| Compound | Symmetry | System | Method | Formation energy [eV atom⁻¹] | experiment |
|---|---|---|---|---|---|
| AgZn3GaS5 | P1 | - | DFT (r2SCAN) | -0.83 | - |
| Cd4Ti5N4 | P-3m1 | - | DFT (r2SCAN) | -1.24 | - |
| LuCoP | Pnma | - | DFT (r2SCAN) | -1.06 | - |
| AlGe2Se | P-3m1 | - | r2SCAN+rVV10 | -0.42 | - |
| HoIrSb | Pnma | - | DFT (r2SCAN) | -1.02 | - |
| intermetallic Zr<sub>2</sub>Au<sub>3</sub>Al<sub>4</sub> | Cmce, no. 64 | - | DFT (r2SCAN) | -0.61 | - |
| lithium rhenium oxide (LiReO<sub>4</sub>) | Cmcm, no. 63 | - | hybrid DFT (HSE06) | -1.82 | LiReO4 (phase not stated): formation enthalpy = -1060.4 kJ/mol (298.15 K) |
| BiTi<sub>6</sub>S<sub>13</sub>F | R3, no. 146 | - | HSE06+D3 | -1.34 | - |
| perovskite-type RbNbO<sub>3</sub> | Amm2, no. 38 | - | DFT (r2SCAN) | -2.70 | - |
| double perovskite LiLa<sub>2</sub>SbO<sub>6</sub> | - | - | DFT (r2SCAN) | -2.87 | - |
| ordered Mg<sub>2.4</sub>Zn<sub>0.6</sub>Pt<sub>2</sub> | R3m, no. 160 | - | DFT (r2SCAN) | -0.71 | - |
| BiGeTe<sub>3</sub> | R-3, no. 148 | - | r2SCAN+rVV10 | -0.19 | - |
| tantalum silicide (Ta<sub>5</sub>Si<sub>4</sub>) | Pnma, no. 62 | without spin polarization | DFT (r2SCAN) | -0.52 | - |
| Sr5PbIr4O18 | P1 | - | DFT (r2SCAN) | -1.73 | - |
| calcium nickel hydride (CaNiH<sub>3</sub>) | Pm-3m, no. 221 | - | DFT (r2SCAN) | -0.52 | - |
| ordered InSb<sub>0.5</sub>P<sub>0.5</sub> | I-42d, no. 122 | - | r2SCAN+rVV10 | -0.25 | - |
| W<sub>3</sub>Si<sub>4</sub>As<sub>2</sub> | I4/mmm, no. 139 | - | r2SCAN+rVV10 | -0.12 | - |
| NaCu3S2 | R32 | no spin | r2SCAN+rVV10 | -0.49 | - |
| intermetallic RuPdZn<sub>6</sub> | Fm-3m, no. 225 | - | DFT (r2SCAN) | -0.27 | - |
| Ti<sub>4</sub>Ge<sub>7</sub>TcF<sub>32</sub> | P1, no. 1 | - | r2SCAN+U+rVV10 | -2.79 | - |
| Pd5Te6 | P-31m | - | DFT (r2SCAN) | -0.34 | - |
| intermetallic Sm<sub>4</sub>RhSn<sub>4</sub> | C2/m, no. 12 | - | DFT (PBEsol) | -0.83 | - |
| intermetallic Pd<sub>19</sub>Tl<sub>5</sub> | Pmmm, no. 47 | - | DFT (r2SCAN) | -0.20 | - |
| platinum bismuth antimonide (PtBiSb) | P2<sub>1</sub>3, no. 198 | - | DFT (r2SCAN) | -0.39 | - |